First-principles data

Calculations on the reaction Ga(C2H5)2* → GaH(C2H5)* + C2H4(g) (β-hydride elimination; the group's β H atom goes to the Ga atom that bore the alkyl) at the two atoms of one dimer (Ge-Ga(C2H5)2 and Ge-H) on otherwise H-terminated Ge(001)-(2×1) (surface cell area 2.56 nm²) with RPBE//r2SCAN+rVV10 (remark: not checked against measurements) yield an E_rxn to fully separated products of 0.91 eV, a reaction energy to the adsorbed products, before desorption of 0.97 eV and a desorption energy of the volatile product of -0.06 eV.

With r2SCAN+rVV10, we obtain for the reaction Ti-O + HCl → Ti-Cl + H-O of one molecule with one Ti-O bond in TiO2 (amorphous) (one site selected for a low-lying transition state and product, d(Ti–O) = 2.08 Å, ∠Ti–O–Ti = 143°, attacked Ti with 5 O neighbors, leaving O with 2 Ti) (remark: this method missed its lab check on reaction energies; a learned potential made the glass; other bonds change too; the search is unsure in glasses with a metal; the molecule falls apart with no barrier; the attacked bond doesn't fully break) a net reaction energy E_rxn (reference: molecule in vacuum and empty glass matrix, negative values favorable) of -0.59 eV.

Calculations on the ligand transfer F* + SnCl2 → Cl* + SnFCl, which hands Cl to a top Li atom (originally bonded to 5 F) on LiF(100) facet (surface unit cell of 1.18 nm²) with RPBE//r2SCAN+rVV10 (remark: not checked against measurements; the product has a lower form) yield a reaction energy from the separated reactants to the separated products of 1.75 eV.

Calculations on the SiHCl3* → SiHCl2* + Cl* step on NiSi(111) with Ni/Si termination and a dmap precoverage of 1.9 nm⁻² (1.54 nm² cell, dmap: 1-dimethylamino-2-propoxide) with rev-vdW-DF2 (remark: not checked against measurements; the layer has a lower arrangement that the search missed) yield an energy of reaction with all species adsorbed separately of -1.55 eV.

Calculations on the decomposition of surface-bound H2 to 2 surface-bound hydrogen atoms on Rh(211) already carrying 7.5 O per nm² (1.07 nm² surface supercell) with rev-vdW-DF2 (remark: not checked against measurements) yield an energy of reaction with all species adsorbed separately of -0.32 eV.

With optB88-vdW//rev-vdW-DF2, we obtain for the reaction HCHO* → CH2* + O* on Ir(111) precovered with 1.9 hfac per nm² (1.61 nm² cell, hfac: hexafluoroacetylacetonate) (remark: not checked against measurements) an energy of reaction with all species adsorbed separately of -0.04 eV.

With r2SCAN+rVV10//rev-vdW-DF2, we obtain for the reaction NH* + O* → OH* + N* on Pt(111) (remark: not checked against measurements) an energy of reaction with all species adsorbed separately of 0.43 eV.

Calculations on the reaction Al(C2H5)2(EtCp)* → Al(C2H5)(EtCp)* + C2H5* on Al-terminated NiAl(100) with r2SCAN+rVV10//rev-vdW-DF2 (remark: this method puts whole depositions too far uphill; an adsorbate's ring lies on the surface, and has nearly left its metal) yield an energy of reaction with all species adsorbed separately of -0.25 eV.

With r2SCAN+rVV10, we obtain for the etch step ClF3(g) → ClF (near the surface, with no covalent bond to it) + F (on 1 As) + F (on 1 In) (ClF3 breaking its Cl-F bond) on clean In0.5Ga0.5As(110) surface (1.46 nm² supercell) (remark: not checked against measurements; a lower product lies off this path; the alloy is an ordered stand-in) a ΔE (separated reactants → product) of -4.24 eV.

Calculations on the reaction Ru(dmpd)2* + O* → Ru(dmpd)* + CH3C(CH2)CHC(CH3)CH2O* on Ru(10-11) (dmpd: 2,4-dimethylpentadienyl) with RPBE//rev-vdW-DF2 (remark: this method puts whole depositions too far uphill) yield an energy of reaction with all species adsorbed separately of -1.79 eV.

Calculations on the reaction Si2H6* → SiH3SiH2* + H* on Ru/Si-terminated CsCl-type RuSi(110) precovered with 2.1 tmm per nm² (0.97 nm² cell, tmm: trimethylenemethane) with optB88-vdW//rev-vdW-DF2 (remark: not checked against measurements; an adsorbate has partly split; it may split as it lands; a bond is so stretched that an adsorbate may be little more than its pieces) yield an energy of reaction with all species adsorbed separately of -0.23 eV.

With r2SCAN+rVV10, we obtain for the reaction Sn-O + H2O → Sn-OH + H-O of one molecule with one Sn-O bond in amorphous ZnSnO3 (at one 2.02 Å bond picked for a low transition state, with the attacked Sn bonded to 5 O, and the leaving O to 1 Zn and 2 Sn at angles of 117° and 141° to the bond) (remark: this method missed its lab check on reaction energies; a learned potential made the glass; other bonds change too; the search is unsure in glasses with a metal; the energy may include a settling of the glass) a net reaction energy E_rxn (reference: molecule in vacuum and empty glass matrix, negative values favorable) of -0.07 eV.

With optB88-vdW//rev-vdW-DF2, we obtain for CNH2(ads) → NH2(ads) + C(ads) on Al-terminated Ni2Al3(10-11) (remark: not checked against measurements) an energy of reaction with all species adsorbed separately of -1.64 eV.

Calculations on the reaction Si-H + HBr → Si-Br + H2 of one molecule with one Si-H bond in hydrogenated amorphous silicon, with 10% H (modelled as H12Si108) (at one 1.5 Å bond picked as typical, with the attacked Si bonded to H at 1.50, Si at 2.38, Si at 2.39 and Si at 2.41 Å, and the leaving H to 1 Si) with r2SCAN+rVV10 (remark: this method missed its lab check on reaction energies; a learned potential made the glass; some cells of the glass have a lower form) yield a reaction energy (relative to the gas-phase molecule and pristine glass, by-product in the gas phase, negative if exothermic) of -0.03 eV.

Calculations on the surface step Al(CH3)3Cl* + TiCl3* → Al(CH3)2Cl* + Ti(CH3)Cl3* on the aluminum-terminated (110) face of Al3Ti with RPBE//rev-vdW-DF2 (remark: this method puts whole depositions too far uphill; an adsorbate has partly split) yield an energy of reaction with all species adsorbed separately of -0.26 eV.

With r2SCAN+rVV10, we obtain for the reaction P-O + CH3OH → P-OCH3 + H-O of one molecule with one P-O bond in B/P co-doped amorphous silica (3 B and 2 P per 14 Si, Si28B6P4O75 supercell) (one bond selected for low product energy, r = 1.57 Å, CN(attacked P) = 4 O, CN(leaving O) = 1 P + 1 Si, angle at the leaving atom 151°) (remark: this method missed its lab check on reaction energies; the glass is a bond-switching model) a net reaction energy E_rxn (reference: molecule in vacuum and empty glass matrix, negative values favorable) of -0.83 eV.

With rev-vdW-DF2//r2SCAN+rVV10, we obtain for the etch step (*Si)(*SiF)2SiF + F2(g) → (*SiF)2SiF2 + *SiF (F2 breaking the Si-Si back bond) on fluorine-terminated silicon (110) with one Si-F bond per top-layer atom (1.25 nm² supercell) (remark: not checked against measurements) a ΔE (separated reactants → product) of -7.00 eV.

Calculations on SiHF2* → SiF2* + H* on the Mo/Si-terminated (110) surface of tetragonal MoSi2 with optB88-vdW//rev-vdW-DF2 (remark: not checked against measurements) yield an energy of reaction with all species adsorbed separately of 0.02 eV.

Calculations on the reaction iPr-dad* + O* → CH3CH(CH3)NCHCHNC(CH3)CH3* + OH* on Ni(111) (iPr-dad: 1,4-diisopropyl-1,4-diazabutadiene) with r2SCAN+rVV10//rev-vdW-DF2 (remark: not checked against measurements) yield an energy of reaction with all species adsorbed separately of -0.05 eV.

Calculations on the elementary step CH3CH* → CH2CH* + H* on the Al/Cu-terminated θ-CuAl2(101) surface with rev-vdW-DF2 (remark: not checked against measurements) yield an energy of reaction with all species adsorbed separately of 0.05 eV.

With rev-vdW-DF2//r2SCAN+rVV10, we obtain for the etch step (*Si)SiCl3 + HCl(g) → *SiH + SiCl4(g) (HCl breaking the last Si-Si back bond; once the site has reacted with 2 HCl) on Si0.5Ge0.5(100)-(2×1), with one Cl on each dimer atom (at the Si that starts bonded to Cl at 2.04, Cl at 2.04, Cl at 2.04 and Si at 2.38 Å, whose 2.38 Å bond breaks, 1.22 nm² cell) (remark: not checked against measurements; includes the strain of a crowded layer; may include the relief of strain in an etched pit; one random arrangement of the alloy) a reaction energy from separated reactants to separated products of -1.07 eV, a reaction energy from separated reactants to adsorbed products of -1.49 eV and an E_des of the gaseous product of 0.42 eV.

Calculations on the elementary step CoH(PF3)* → Co(PF3)* + H* at the Co/Si-terminated (110) surface of CoSi2 with rev-vdW-DF2 (remark: this method puts whole depositions too far uphill) yield an energy of reaction with all species adsorbed separately of -0.68 eV.

Calculations on the reaction C2H5* + H* → C2H6(g) (recombinative desorption) at two neighbouring top atoms (In-C2H5 and In-H) on otherwise H-covered InN(0001) (H on three top atoms in four, 1.30 nm² cell) with rev-vdW-DF2//r2SCAN+rVV10 (remark: not checked against measurements; its electronic state is in doubt) yield an E_rxn to fully separated products of 0.25 eV, a reaction energy to the adsorbed products, before desorption of -0.04 eV and a desorption energy of the volatile product of 0.29 eV.

With rev-vdW-DF2, we obtain for the reaction MoCp(NO)* → Mo(NO)* + (Cp)* on Mo(111) (remark: this method puts whole depositions too far uphill) an energy of reaction with all species adsorbed separately of -0.02 eV.